Calculated properties

Calculations on Cl incorporated on the C sublattice (Cl_{C}) in 3C-SiC (F-43m, cubic) (N_defect = 1e20 cm^-3, charge state +3, free-carrier scattering omitted) with PBEsol (partly with r²SCAN force constants) + T-matrix and Boltzmann transport (remark: the same calculation in r2SCAN missed its lab check on dopants that give free carriers; the defect's scattering is probably a little low; may not be converged in the phonon mesh; from a small supercell, whose images affect the defect strongly) yield a kL (T = 200 K) of 369 W m-1 K-1, a kL (T = 400 K) of 177 W m-1 K-1 and a kL (T = 600 K) of 123 W m-1 K-1.